[hybrid DFT (HSE06)] hexagonal lanthana, H–Hf defect pair (H_i–Hf_La), charge -1, spin 1/2, about Cs symmetry, nucleus: La with 7 O at 2.32 to 2.79 Å, 3.86 Å from the atom with the most spin, mean of 2 alike (remark: hardly checked against measurements for such a metal; a lower, rearranged state exists; the cell is far too small for this state; the orbital term is left out, and may be large; the isotropic part lacks core polarization): principal ¹³⁹La hyperfine value (smallest in size) = 20.4 MHz, principal ¹³⁹La hyperfine value (middle in size) = 21.5 MHz, principal ¹³⁹La hyperfine value (largest in size) = 21.7 MHz